Calculated properties

W substituting for Ti at the (113) twin boundary in C54 TiSi2, substituting for Ti 3.5 Å from the boundary plane, one solute atom per 0.72 nm², with a the shortest axis and c the longest by r2SCAN (remark: not checked against measurements) => segregation energy relative to a substitutional site in bulk TiSi₂ (negative = favorable segregation) 0.15 eV
Cl_Si at the coherent C54-TiSi₂(001)/O-terminated SiO₂(0001) (α-quartz) interface, 0.59 nm² per solute atom, 1:1 coincidence of surface unit cells, 0.1° in-plane rotation, strain in SiO₂ of -2.9% and -3.4%, a-axis shortest and c-axis longest by r2SCAN (remark: not checked against measurements; an idealized interface, with no sites tried inside the SiO2) => energy of the solute at its most stable segregation site minus that on a substitutional site in bulk TiSi₂ -2.13 eV